{"formula": "Na2ScGaBr6", "sg": "R3", "xc": "r2SCAN+rVV10", "number of electrons in occupied 3d states per Sc atom": 1.5, "number of electrons in occupied 4s states per Ga atom": 1.9, "Ga 4s-band center vs. VBM (occupied states) [eV]": -2.86, "number of electrons in occupied 4p states per Ga atom": 0.9, "number of electrons in occupied 4p states per Br atom": 5.5, "Br 4p-band center vs. VBM (occupied states) [eV]": -2.22}
{"formula": "orthorhombic VMn3Rh4", "sg": "Pmmm", "xc": "r²SCAN", "number of electrons in occupied 3d states per V atom": 3.7, "mean energy of the filled vanadium 3d states measured from the Fermi level [eV]": -2.76, "number of electrons in occupied 3d states per Mn atom": 5.5, "mean energy of the filled manganese 3d states measured from the Fermi level [eV]": -2.75, "number of electrons in occupied 4d states per Rh atom": 8.4, "mean energy of the filled rhodium 4d states measured from the Fermi level [eV]": -2.93}
{"formula": "rhombohedral NbSb3(PO4)6", "sg": "R3", "xc": "r²SCAN", "number of electrons in occupied 3p states per P atom": 1.0, "P 3p-band center vs. VBM (occupied states) [eV]": -6.67, "number of electrons in occupied 2p states per O atom": 4.9, "O 2p-band center vs. VBM (occupied states) [eV]": -4.39}
{"formula": "monoclinic Lu5Re2O12", "sg": "C2/m", "xc": "r²SCAN", "number of electrons in occupied 2p states per O atom": 4.9, "O 2p-band center vs. VBM (occupied states) [eV]": -4.58}
{"formula": "tetragonal Sc3MoRu4", "sg": "P4/mmm", "xc": "r²SCAN", "number of electrons in occupied 3d states per Sc atom": 1.8, "mean energy of the filled scandium 3d states measured from the Fermi level [eV]": -2.05, "number of electrons in occupied 4d states per Mo atom": 5.0, "mean energy of the filled molybdenum 4d states measured from the Fermi level [eV]": -3.45, "number of electrons in occupied 4d states per Ru atom": 7.4, "mean energy of the filled ruthenium 4d states measured from the Fermi level [eV]": -2.31}
{"formula": "rhombohedral Mn3Co2", "sg": "R-3m", "xc": "r²SCAN", "number of electrons in occupied 3d states per Mn atom": 5.7, "mean energy of the filled manganese 3d states measured from the Fermi level [eV]": -2.92, "number of electrons in occupied 3d states per Co atom": 7.8, "mean energy of the filled cobalt 3d states measured from the Fermi level [eV]": -2.28}
{"formula": "Ru2RhAl3", "sg": "P4/mmm", "xc": "r²SCAN", "number of electrons in occupied 4d states per Ru atom": 7.6, "mean energy of the filled ruthenium 4d states measured from the Fermi level [eV]": -2.11, "number of electrons in occupied 4d states per Rh atom": 8.5, "mean energy of the filled rhodium 4d states measured from the Fermi level [eV]": -2.83, "number of electrons in occupied 3p states per Al atom": 2.0, "mean energy of the filled aluminum 3p states measured from the Fermi level [eV]": -3.83}
{"formula": "LaPd3Rh4O12", "sg": "Im-3", "xc": "r²SCAN", "number of electrons in occupied 4d states per Rh atom": 7.1, "mean energy of the filled rhodium 4d states measured from the Fermi level [eV]": -2.97, "number of electrons in occupied 2p states per O atom": 4.8, "mean energy of the filled oxygen 2p states measured from the Fermi level [eV]": -4.33}
{"formula": "orthorhombic Zr3ZnC", "sg": "Cmcm", "xc": "r²SCAN", "number of electrons in occupied 4d states per Zr atom": 3.1, "mean energy of the filled zirconium 4d states measured from the Fermi level [eV]": -1.83, "number of electrons in occupied 3d states per Zn atom": 9.9, "mean energy of the filled zinc 3d states measured from the Fermi level [eV]": -7.06, "number of electrons in occupied 2p states per C atom": 3.3, "mean energy of the filled carbon 2p states measured from the Fermi level [eV]": -3.04}
{"formula": "double perovskite strontium yttrium ruthenate", "xc": "r²SCAN", "number of electrons in occupied 4d states per Y atom": 1.3, "Y 4d-band center vs. VBM (occupied states) [eV]": -3.03, "number of electrons in occupied 4d states per Ru atom": 5.5, "Ru 4d-band center vs. VBM (occupied states) [eV]": -4.18, "number of electrons in occupied 2p states per O atom": 5.0, "O 2p-band center vs. VBM (occupied states) [eV]": -2.51}
{"formula": "orthorhombic CrFeRh2", "sg": "Pmmm", "xc": "r²SCAN", "number of electrons in occupied 3d states per Cr atom": 4.9, "mean energy of the filled chromium 3d states measured from the Fermi level [eV]": -2.20, "number of electrons in occupied 3d states per Fe atom": 6.4, "mean energy of the filled iron 3d states measured from the Fermi level [eV]": -3.75, "number of electrons in occupied 4d states per Rh atom": 8.3, "mean energy of the filled rhodium 4d states measured from the Fermi level [eV]": -2.98}
{"formula": "Sc11Ir4", "sg": "Fm-3m", "xc": "r²SCAN", "number of electrons in occupied 3d states per Sc atom": 1.9, "mean energy of the filled scandium 3d states measured from the Fermi level [eV]": -1.85, "number of electrons in occupied 5d states per Ir atom": 8.1, "mean energy of the filled iridium 5d states measured from the Fermi level [eV]": -3.00}
{"formula": "orthorhombic BaLa3In4", "sg": "Pmma", "xc": "r²SCAN", "number of electrons in occupied 5p states per Ba atom": 5.9, "mean energy of the filled barium 5p states measured from the Fermi level [eV]": -13.86, "number of electrons in occupied 5d states per La atom": 2.2, "mean energy of the filled lanthanum 5d states measured from the Fermi level [eV]": -1.68, "number of electrons in occupied 4f states per La atom": 0.1, "mean energy of the filled lanthanum 4f states measured from the Fermi level [eV]": -0.90}
{"formula": "monoclinic C4H4ILiO5", "sg": "P21/c", "xc": "r2SCAN+rVV10", "number of electrons in occupied 5p states per I atom": 4.9, "I 5p-band center vs. VBM (occupied states) [eV]": -1.23}
{"formula": "triclinic Ba10Bi7Sb3O30", "sg": "P-1", "xc": "r²SCAN", "number of electrons in occupied 5s states per Sb atom": 0.7, "Sb 5s-band center vs. VBM (occupied states) [eV]": -8.37, "number of electrons in occupied 5p states per Sb atom": 1.1, "Sb 5p-band center vs. VBM (occupied states) [eV]": -5.05, "number of electrons in occupied 2p states per O atom": 5.2, "O 2p-band center vs. VBM (occupied states) [eV]": -2.77}
{"formula": "rhombohedral PuZnPN", "sg": "R-3m", "xc": "r²SCAN", "number of electrons in occupied 3p states per P atom": 4.3, "mean energy of the filled phosphorus 3p states measured from the Fermi level [eV]": -2.94, "number of electrons in occupied 2p states per N atom": 3.7, "mean energy of the filled nitrogen 2p states measured from the Fermi level [eV]": -3.01}